First-principles data

We ran r2SCAN on monoclinic La8FeAg2 in C2/m, No. 12 and found that its largest spin moment within a sphere is 2.77 μB.